Calculated properties

Q: What does r2SCAN+U give for Cu2Ge3O8 in C2/m?
A: The net magnetic moment is 0.0 μB per atom.

Q: What does r2SCAN meta-GGA give for EuPt2Si2 in I4/mmm?
A: The width of hyperbolic range is 0.00 eV and the mean interband ε2 from 800 to 2500 nm is 43.

Q: What does r2SCAN meta-GGA give for Mg5Ni2Ga12 in Cmmm?
A: The electrons per atom (filled shells, Ni 3d) is 8.9, the band centre from the Fermi level (filled shells, Ni 3d) is -2.33 eV, the electrons per atom (filled shells, Ga 4s) is 1.2, the band centre from the Fermi level (filled shells, Ga 4s) is -6.61 eV, the electrons per atom (filled shells, Ga 4p) is 2.5 and the band centre from the Fermi level (filled shells, Ga 4p) is -3.81 eV.

Q: What does r2SCAN meta-GGA give for Rb4NaMg3F12 in Im-3m?
A: The permittivity at 633 nm (ε1) is 1.8 and the permittivity at 633 nm (ε2) is 0.04.

Task: estimate the r2SCAN+rVV10 result for NaVP2Se6 in C2.
Answer: volume 24 Å³ per atom

Q: What does r2SCAN meta-GGA give for K2AgRhF6 in Fm-3m?
A: The r2SCAN gap without the coupling is 2.05 eV.

Task: estimate the r2SCAN meta-GGA result for Ca2ZnSnO5 in Cmc2_1.
Answer: r2SCAN gap without the coupling 2.60 eV

Task: estimate the r2SCAN+rVV10 result for ordered TiTe1.5Se0.5 in Pm.
Answer: interband ε2 (3 eV) 12 and interband ε2 (5 eV) 5.7